At the DFT (PBE) level, Ag₃CuPd₂Sn₂ (#38) (remark: doubtful: it includes the strain energy of another functional's geometry) shows a formation energy from the elements of -0.13 eV atom⁻¹.
At the PBE+U level, Cu₂Fe₄V₆O₁₇ (#8) shows a formation energy from the elements of -1.93 eV atom⁻¹.